DFT results

formula	symmetry	case	theory	remark	result
gas-phase negative ion formation via e⁻ + HfF3(NH3) → HfF2(NH3) + F⁻	-	-	B2GP-PLYP-D3(BJ)//ωB97X-D3(BJ)	not checked against measurements; the spin-orbit correction may lower a closed shell slightly too much	thermochemical reaction threshold ΔE(0 K) 3.34 eV
gaseous SiCl(C2H4)	-	name: chloro(ethylene)silicon	ωB97M-V//ωB97X-D3(BJ)	not checked against measurements	AEA 2.27 eV
gaseous IrHF2	-	name: difluorohydridoiridium	ωB97M-V//ωB97X-D3(BJ)	-	positive-ion energy change on relaxing from the neutral's geometry -0.07 eV; anion relaxation energy (E_relaxed − E_neutral geometry) -0.33 eV
initially bare TiN(100), after adsorbing 11.2 Br per nm²	-	0.71 nm² cell	r2SCAN+rVV10	a rebuilt layer, which a real surface needn't reach	E_vac − E_F 5.82 eV; work function change relative to the unmodified surface 3.02 eV
hexagonal BN	-	copper on the boron site	hybrid DFT (HSE06)	less sure for a partly filled d or f shell; the host's gap may be too narrow; this method missed its lab check	charge-state transition level (+1/0) referenced to the VBM 0.14 eV; charge-state transition level (+1/0) under the CBM 5.37 eV; charge-state transition level (0/-1) referenced to the VBM 2.81 eV; charge-state transition level (0/-1) under the CBM 2.71 eV; charge-state transition level (-1/-2) referenced to the VBM 4.49 eV; charge-state transition level (-1/-2) under the CBM 1.02 eV
a-InGaZnO4 (cooling rate 270 K/ps)	-	O atom (of a hydroxyl; neighbours Ga at 1.92 Å (which has 4 O), Ga at 2.12 Å (5 O), Zn at 2.28 Å (5 O); H at 1.014 Å; 1.01 Å from the defect) at interstitial H (charge -1; as a hydroxyl; nearest metals Ga at 2.5 Å, Ga at 2.6 Å, Zn at 2.6 Å, In at 2.7 Å and Ga at 2.8 Å)	LAK ΔSCF on r2SCAN geometries	a learned potential made the glass; it may ionize in a larger cell; metals trap two of the electrons, and in HSE06 such forms are almost never as stable as charge +1; includes a lasting rearrangement of the glass; without the cell's charged background, about 0.2 eV higher per unit of positive charge	core-electron binding energy shift ΔCEBE of O 1s from the O mean in the defect-free film 2.21 eV
Ru + Re system (two neutral atoms in free space)	-	pair energy minus the sum of the isolated-atom energies, lowest state found	scalar-relativistic r2SCAN	not checked against measurements; lacks spin-orbit coupling, which matters here	interatomic potential energy U(r) at r = 1.1 Å 135.2 eV; interatomic potential energy U(r) at r = 1.2 Å 79.56 eV; interatomic potential energy U(r) at r = 1.3 Å 45.54 eV; interatomic potential energy U(r) at r = 1.4 Å 24.75 eV; interatomic potential energy U(r) at r = 1.5 Å 12.21 eV; interatomic potential energy U(r) at r = 1.6 Å 4.823 eV
amorphous In-Ga-Zn-O (In:Ga:Zn = 5:1:6)	-	O atom (bonded to 1 In, 1 Ga and 1 Zn; 2.93 Å from the defect) at interstitial H (charge -1; as H on metal; nearest metals Zn at 1.6 Å, Zn at 1.7 Å, In at 2.7 Å, In at 3.4 Å and Ga at 3.6 Å)	HSE06 on r2SCAN geometries	such values missed their lab check; a learned potential made the glass; usually not the lowest form at this charge; includes a lasting rearrangement of the glass	nuclear quadrupole coupling constant C_Q of ¹⁷O 4.54 MHz
Ru	No. 194	O trapped at a vacancy	r2SCAN+rVV10 on rescaled r2SCAN geometries	not checked against measurements	log10 of the vacancy concentration per host atom required to trap 50% of the O at 100 °C -36.6; log10 of the vacancy concentration per host atom required to trap 50% of the O at 400 °C -20.5; log10 of the vacancy concentration per host atom required to trap 50% of the O at 800 °C -13.0
interstitial H near the interface between nitrided SiO2 and the polar faces of 4H-SiC	-	3.5 Å into the amorphous SiO2 from interface 1, the Si face, (0001), of 4H-SiC against nitrided SiO2, bonded to 1 O at charge +1, bonded to 1 Si at charge -1, Fermi level at the VBM of 4H-SiC, against H2 molecules	hybrid DFT (HSE06)	one site in one model; its depth differs with its charge; not checked against measurements	ΔE_f, charge state +1 -0.71 eV
cyclic adsorbate cyclo[C(O)CHCHCHCHCHCHCH] on a Cu(111) slab	-	-	rev-vdW-DF2	-	Bader net charge Q_ads -0.96 e; adsorption-induced work function shift Δφ for a surface area of 0.9 nm² per adsorbate -0.75 eV; highest harmonic vibrational frequency of the adsorbate 3056 cm⁻¹
tetragonal (P42/nmc) HfO2:Y with Y at a cation-site fraction of 12.5% and compensating V_O at an O-site fraction of 3.12%	-	epitaxial constraint: polar phase (111), biaxial strain 0%, orientation of lowest energy for this phase, 1 SQS, Hf28Y4O62	DFT (r2SCAN)	not checked against measurements; the tetragonal cell is distorted, and is tetragonal only on average	shortest pseudocubic lattice parameter 5.129 Å; second-longest pseudocubic lattice parameter 5.132 Å; longest pseudocubic lattice parameter 5.136 Å
initially bare wurtzite ZnO(10-10), after replacing 3.0 O per nm² by 2 F each	-	reaction O(surface) + 2 HF(g) → 2 F(surface) + H2O(g), 1.34 nm² cell	r2SCAN+rVV10	not checked against measurements	cumulative average reaction energy up to this coverage, starting from zero -1.71 eV; mean reaction energy between 1.5 nm⁻² and this coverage -1.66 eV
reaction BC* → B* + C* on Si-terminated PtSi(011) (axes b < a < c)	-	-	rev-vdW-DF2	this method missed its lab check; the surface itself rearranges; a much lower path may exist	forward barrier E_a,fwd, referenced to the adsorbed reactant 2.23 eV
formation of the N2⁺/Ru(CO)⁻ ion pair in electron collisions with free Ru(CO)(N2) molecules	-	-	ωB97M-V//ωB97X-D3(BJ)	not checked against measurements; unsure, as CCSD(T) disagrees	thermochemical reaction threshold ΔE(0 K) 15.80 eV
amorphous Al2O3 with 7.2×10¹⁴ OH/cm²	-	FC6H4NH2 adsorbed, 1.11 nm² of surface per supercell	r2SCAN+rVV10	one patch of a glass that a learned potential made; the slab has a lower form	shift in the slab cell's dipole moment caused by adsorption (positive end towards vacuum counted as positive) 0.25 e Å; ZPVE contribution to the adsorption energy 0.09 eV; adsorption entropy ΔS_ads at 250 °C and 1 bar, harmonic approximation -197 J/(mol K)
SiBCN (amorphous, 8 at% H, model formula Si28B24N54C8H10)	-	one NH3 molecule, lowest-energy interstitial site of one cell, centre 2.24 Å from the nearest pristine host atom, shortest contact with the host N···Si 2.05 Å	r2SCAN on r2SCAN+rVV10 geometries	not checked against measurements; the glass is a bond-switching model; for the intact gas, which may also react with the glass	E_sol (vs. free gas, < 0 if bound) -1.14 eV
amorphous SiO2 with 4.1×10¹⁴ OH/cm²	-	reaction O-H* + MoCl5 → O-MoCl4* + HCl at a full inhibitor layer of (tert-butyl)(dimethylamino)dimethylsilane (bound by SiMe2(tBu)(NMe2) + H* → SiC6H15* + C2H7N; 2.1 per nm²), cell footprint 1.45 nm², gas pressure set to 10 Pa	transition-state theory on rev-vdW-DF2//r2SCAN+rVV10	not checked against measurements; one patch of a glass that a learned potential made; the slab has a lower form; with estimated vibrations	log₁₀ of the net reaction rate per surface site (s⁻¹) at 250 °C, side reactions ignored -9.9; log₁₀ of the net reaction rate per surface site (s⁻¹) at 400 °C, side reactions ignored -8.0; log₁₀ of the net reaction rate per surface site (s⁻¹) at 550 °C, side reactions ignored -6.8
O-vacancy defect near the interface of an amorphous Al2O3 film on amorphous In3GaZn2O8	-	distance to interface 1 = 5.4 Å, in a-In3GaZn2O8, nearest neighbors 3 × In, 1 × Zn	HISS	one site in one model; a metastable level in HSE06; the glass itself may hold the carrier; not converged with the cell's size; a charge may be bound only by the small cell; the same calculation in HSE06 missed its lab check	E(+1/0) − E_V, with E_V of amorphous In3GaZn2O8 2.74 eV
a 5-layer stack of WSe2 in AbA CaC AbA BaB AcA stacking	-	sites lettered from the bottom, anions in capitals	rev-vdW-DF2 with spin-orbit coupling	not checked against measurements	VBM at K relative to the vacuum level above -5.085 eV; layer-projected weight of the valence band maximum (VBM) on layer 1 from the bottom 0.00 %; layer-projected weight of the valence band maximum (VBM) on layer 2 from the bottom 0.00 %; layer-projected weight of the valence band maximum (VBM) on layer 3 from the bottom 0.00 %; layer-projected weight of the valence band maximum (VBM) on layer 4 from the bottom 1 %; layer-projected weight of the valence band maximum (VBM) on layer 5 from the bottom 99 %
adsorbate-free Rh (111) facet	-	N atom (bonded to N, and to Rh of the surface) of intact adsorbed N2, areal coverage of 1.01 per square nanometer	RPBE ΔSCF on r2SCAN+rVV10 geometries	-	E_B(N 1s) (E_F = 0, calibrated to one experimental line) 400.32 eV
Mo(110) with one threefold-site O atom per two top-layer Mo atoms (2×1 periodicity)	-	surface O atom (bonded to 3 Mo, and to Ru of the adsorbate; 0.1 Å above the adsorbate-free surface's top heavy atom) beside reacted tricarbonyl(1,3-cyclohexadiene)ruthenium (split into C8H8O2Ru (on Mo and O) and CO (on Mo)), areal coverage of 0.89 per square nanometer	RPBE ΔSCF on r2SCAN+rVV10 geometries	its lab check passed, but had no case like this; other products may be lower	E_B(O 1s) (E_F = 0, calibrated to one experimental line) 530.41 eV
the aqueous cleavage of the Si-Si bond of SiH3-SiH3 (a cluster model of silicon) by NH3	-	3 further explicit waters, etchant at 1 mol/L, direct path with no adduct	ωB97M-V/SMD//B3LYP-D4	this method missed its lab check; the change with temperature is unreliable	ΔG‡ at 80 °C (maximum rise in G from the reactants or any prior minimum) 153.6 kJ/mol; log10 k (Eyring, per bond, k in s⁻¹, 80 °C, 1 M etchant) -9.9
scandium nickel silicide ScNi2Si2	No. 139	-	PBEsol + Boltzmann transport	the same calculation in r2SCAN missed its lab check	phonon-limited electrical resistivity along a at 373 K 25.6 micro-ohm cm; phonon-limited electrical resistivity along c at 373 K 13.7 micro-ohm cm; phonon-limited electrical resistivity at 373 K, averaged over directions 19.9 micro-ohm cm